Q: What does r2SCAN+rVV10 with HSE06 band edges give for Ba on Cs's site in Cs2NaErCl6 (space group Fm-3m) (remark: further charges may be stable)?
A: The number of unpaired electrons per defect of charge +1 is 0.00 and the number of unpaired electrons per defect of charge 0 is 1.

Task: estimate the r2SCAN with HSE06 band edges result for Zr on Lu's site in LuTaO4 (space group I41/a).
Answer: number of unpaired electrons per defect of charge +1 0.00, number of unpaired electrons per defect of charge 0 1 and number of unpaired electrons per defect of charge -1 0.00

Q: What does r2SCAN with HSE06 band edges give for B on Be's site in Na2BeB2O5 (space group C2/c)?
A: The number of unpaired electrons per defect of charge +1 is 0.00, the number of unpaired electrons per defect of charge 0 is 1 and the number of unpaired electrons per defect of charge -1 is 0.00.

Task: estimate the r2SCAN with HSE06 band edges result for a Li atom occupying a Sr lattice site in Sr2Zn2O2SeS (space group P3m1) (1b position, fractional coordinates 1/3, 2/3, 0.49) (remark: further charges may be stable).
Answer: number of unpaired electrons per defect of charge 0 1 and number of unpaired electrons per defect of charge -1 0.00

Task: estimate the r2SCAN with HSE06 band edges result for interstitial H in LaV3O9 (space group P21/m).
Answer: number of unpaired electrons per defect of charge +1 0.00 and number of unpaired electrons per defect of charge 0 1

Task: estimate the r2SCAN with HSE06 band edges result for an interstitial H atom in LaPdSbO6 (space group P312).
Answer: number of unpaired electrons per defect of charge +1 0.00, number of unpaired electrons per defect of charge 0 1 and number of unpaired electrons per defect of charge -1 0.00

Q: What does r2SCAN with HSE06 band edges give for Ti on the Ca site in titanite (calcium titanosilicate) (space group C2/c) (remark: further charges may be stable)?
A: The number of unpaired electrons per defect of charge +2 is 0.00, the number of unpaired electrons per defect of charge +1 is 1 and the number of unpaired electrons per defect of charge 0 is 2.

Task: estimate the r2SCAN+rVV10 with HSE06 band edges result for a Sb atom occupying a Sn lattice site in Ag2BeSnSe4 (space group I-4).
Answer: number of unpaired electrons per defect of charge +1 0.00, number of unpaired electrons per defect of charge 0 1 and number of unpaired electrons per defect of charge -1 0.00

Q: What does r2SCAN with HSE06 band edges give for interstitial O in SrAl2O4 (space group P21)?
A: The number of unpaired electrons per defect of charge +1 is 1, the number of unpaired electrons per defect of charge 0 is 0.00, the number of unpaired electrons per defect of charge -1 is 1 and the number of unpaired electrons per defect of charge -2 is 0.00.

Task: estimate the r2SCAN with HSE06 band edges result for an Ag atom occupying a Ga lattice site in gallium monoarsenide (remark: further charges may be stable).
Answer: number of unpaired electrons per defect of charge -1 1 and number of unpaired electrons per defect of charge -2 0.00

Task: estimate the r2SCAN+rVV10 with HSE06 band edges result for a Sc self-interstitial in Sc2TeSe2 (space group Immm) (remark: further charges may be stable).
Answer: number of unpaired electrons per defect of charge +3 0.00 and number of unpaired electrons per defect of charge +2 1

Task: estimate the r2SCAN with HSE06 band edges result for an In atom occupying a Cd lattice site in Cu2CdSiSe4 (space group Pmn2_1).
Answer: number of unpaired electrons per defect of charge +1 0.00, number of unpaired electrons per defect of charge 0 1 and number of unpaired electrons per defect of charge -1 0.00